First-principles data

Ga2Te2Se (I41md) / WC / direction-averaged hole mass m<sub>h</sub> (harmonic mean): 0.267 m_0
LaScInN3 (Imm2) / mBEEF / direction-averaged hole mass m<sub>h</sub> (harmonic mean): 0.669 m_0
RbBaSrO<sub>6</sub>Br (R3m, no. 160) / rMS-RPBEl (remark: doubtful) / direction-averaged hole mass m<sub>h</sub> (harmonic mean): 2.797 m_0
Ca<sub>3</sub>PF<sub>3</sub> (P2<sub>1</sub>/m, no. 11) / BLYP (remark: doubtful) / direction-averaged hole mass m<sub>h</sub> (harmonic mean): 1.046 m_0
Mg3Ge2CN6 (C2/m) / DFT-PBEsol / direction-averaged hole mass m<sub>h</sub> (harmonic mean): 0.957 m_0 / largest normal-mode wavenumber at the simulation cell's Brillouin-zone center: 1997 1/cm
Li<sub>2</sub>BaTe<sub>2</sub> (I4/mmm, no. 139) / rSCAN / direction-averaged hole mass m<sub>h</sub> (harmonic mean): 0.531 m_0
AlGa<sub>4</sub>P<sub>4</sub>Sb (R3m, no. 160) / DFT-r2SCAN (remark: doubtful: the gap is so narrow that the bands may be inverted) / direction-averaged hole mass m<sub>h</sub> (harmonic mean): 0.210 m_0
MgHg2BeTe4 (P-4m2) / DFT-r2SCAN / direction-averaged hole mass m<sub>h</sub> (harmonic mean): 0.205 m_0
Ca3AlGa2Si2NbO14 (C2) / MGGAC (remark: doubtful) / direction-averaged hole mass m<sub>h</sub> (harmonic mean): 3.590 m_0
Li<sub>2</sub>GeSe<sub>3</sub> (Imm2, no. 44) / DFT-PBEsol / direction-averaged hole mass m<sub>h</sub> (harmonic mean): 0.904 m_0
CsRbK2Au2Sb2 (Pm) / r2SCAN-L (remark: doubtful) / direction-averaged hole mass m<sub>h</sub> (harmonic mean): 1.520 m_0
Al<sub>4</sub>NPAs<sub>2</sub> (I-4, no. 82) / DFT-PBEsol (remark: doubtful) / direction-averaged hole mass m<sub>h</sub> (harmonic mean): 1.018 m_0
Be2Si2P3As (C2) / DFT-PBEsol / direction-averaged hole mass m<sub>h</sub> (harmonic mean): 0.284 m_0 / G<sub>Hill</sub>: 67.26 GPa / VRH Young's modulus: 162.9 GPa / isotropic Poisson ratio (VRH): 0.211 / polycrystalline longitudinal elastic wave velocity v<sub>l</sub>: 7.893 km s⁻¹
Y<sub>3</sub>Sc<sub>2</sub>In<sub>2</sub>N<sub>7</sub> (I4/mmm, no. 139) / DFT-PBEsol (remark: doubtful: the gap is so narrow that the bands may be inverted) / direction-averaged hole mass m<sub>h</sub> (harmonic mean): 0.374 m_0
Cs<sub>2</sub>KInBr<sub>2</sub>Cl<sub>2</sub> (P2/m, no. 10) / DFT-PBEsol (remark: doubtful) / direction-averaged hole mass m<sub>h</sub> (harmonic mean): 1.185 m_0
KAuS<sub>2</sub> (P4/mbm, no. 127) / DFT (LDA) / direction-averaged hole mass m<sub>h</sub> (harmonic mean): 2.241 m_0
Li<sub>3</sub>Ag<sub>2</sub>AuF<sub>6</sub> (C2/m, no. 12) / AK13 (remark: doubtful) / direction-averaged hole mass m<sub>h</sub> (harmonic mean): 1.031 m_0
Li<sub>4</sub>HgSb<sub>2</sub> (R-3m, no. 166) / AK13 / direction-averaged hole mass m<sub>h</sub> (harmonic mean): 0.593 m_0
GeSn<sub>2</sub>SiO<sub>8</sub> (Cmm2, no. 35) / MS0 / direction-averaged hole mass m<sub>h</sub> (harmonic mean): 1.519 m_0
CaGe<sub>4</sub>O<sub>9</sub> (C2, no. 5) / DFT (LDA) (remark: doubtful) / direction-averaged hole mass m<sub>h</sub> (harmonic mean): 4.102 m_0
CdSiCl<sub>6</sub> (R-3, no. 148) / DFT-r2SCAN / direction-averaged hole mass m<sub>h</sub> (harmonic mean): 1.840 m_0
Ga2AlPAs2 (Imm2) / DFT-r2SCAN / direction-averaged hole mass m<sub>h</sub> (harmonic mean): 0.216 m_0 / G<sub>Hill</sub>: 49.11 GPa / VRH Young's modulus: 121.9 GPa / isotropic Poisson ratio (VRH): 0.242 / estimated Vickers hardness (empirical correlation): 7.415 GPa
BaSiS3 (C2/m) / DFT (LDA) / direction-averaged hole mass m<sub>h</sub> (harmonic mean): 1.663 m_0
LiIn<sub>2</sub>PS<sub>2</sub> (I-4m2, no. 119) / DFT-r2SCAN / direction-averaged hole mass m<sub>h</sub> (harmonic mean): 0.430 m_0
RbSrSbCl<sub>6</sub> (P312, no. 149) / DFT-r2SCAN (remark: doubtful) / direction-averaged hole mass m<sub>h</sub> (harmonic mean): 4.128 m_0
LuNbO4 (F-43m) / WC (remark: doubtful) / direction-averaged hole mass m<sub>h</sub> (harmonic mean): 1.797 m_0
Cd<sub>2</sub>Zn<sub>4</sub>SeTe<sub>5</sub> (P3m1, no. 156) / DFT-PBEsol (remark: doubtful: the gap is so narrow that the bands may be inverted) / direction-averaged hole mass m<sub>h</sub> (harmonic mean): 0.173 m_0
Rb3AuC4N4 (R3c) / r2SCAN+SOC (remark: doubtful) / direction-averaged hole mass m<sub>h</sub> (harmonic mean): 7.531 m_0
RbNaLiSb (R3m, no. 160) / DFT-r2SCAN (remark: doubtful) / direction-averaged hole mass m<sub>h</sub> (harmonic mean): 0.543 m_0
SrPtO<sub>3</sub> (Imma, no. 74) / mBJ / direction-averaged hole mass m<sub>h</sub> (harmonic mean): 1.767 m_0
Ba<sub>2</sub>InBiO<sub>6</sub> (R-3, no. 148) / TM / direction-averaged hole mass m<sub>h</sub> (harmonic mean): 1.776 m_0
HgBeC<sub>4</sub>N<sub>4</sub>S<sub>4</sub> (I-4, no. 82) / DFT-r2SCAN / direction-averaged hole mass m<sub>h</sub> (harmonic mean): 2.910 m_0